According to DFT-HSE06, IrCo2Ni2Al5 (space group R3m) has a calculated electronic band gap of 0.00 eV.
At the DFT-HSE06 level, In2AlSb3 (space group No. 139) shows a calculated electronic band gap of 0.00 eV.
According to DFT-PBEsol, Mn3IrN (space group Pm-3m) (remark: not the ground state; doubtful) has a calculated electronic band gap of 0.00 eV.
According to evGW0@r2SCAN, NaCrO2 (space group No. 12) has a calculated electronic band gap of 5.23 eV.
At the r2SCANh level, K2Pt4SeS5 (space group No. 8) shows a calculated electronic band gap of 1.94 eV.
At the DFT-PBEsol level, Ag2BiGaS4 (space group No. 121) shows a calculated electronic band gap of 0.58 eV.
According to DFT-HSE06, rock-salt CdO has a calculated electronic band gap of 0.90 eV. Measurements on CdO (Fm-3m) find a band gap of 0.84 eV (rocksalt, 300 K, indirect).
According to DFT-r2SCAN, Mn2C (space group I4/mcm) has a calculated electronic band gap of 0.00 eV.
According to SG4, CSe2 (space group No. 60) (external pressure of 6 GPa) has a calculated electronic band gap of 0.82 eV.
At the BEEF-vdW level, Pd10AlGaAs2 (space group No. 139) shows a calculated electronic band gap of 0.00 eV.
At the DFT-HSE06 level, Fe7InN2 (space group No. 225) shows a calculated electronic band gap of 0.00 eV.
According to DFT-HSE06, PtB (space group Cmcm) has a calculated electronic band gap of 0.00 eV.
At the DFT-HSE06 level, CsK5P2 (space group No. 156) shows a calculated electronic band gap of 0.72 eV.
According to DFT-HSE06, SnGeCSi5 (space group No. 16) (ε_[001] = +3%, uniaxial) has a calculated electronic band gap of 0.00 eV.
At the DFT-HSE06 level, V5NiSi2 (space group No. 115) shows a calculated electronic band gap of 0.00 eV.
At the DD-r2SCANH level, NaAg3HfS4 (space group No. 215) shows a calculated electronic band gap of 2.99 eV.